Calculated properties

- CsYSSe (R3m): DFT (PBEsol) shear modulus (Hill average) 23.46 GPa, Young's modulus (Hill average) 59.23 GPa, elastic constant C11 72.18 GPa, elastic constant C12 26.03 GPa, elastic constant C13 23.07 GPa
- ZrSnPtS6 (Cm): rVV10 shear modulus (Hill average) 22.17 GPa, Young's modulus (Hill average) 55.95 GPa, Poisson's ratio (Hill average) 0.262, hole mass (harmonic mean over directions) 0.604 m_e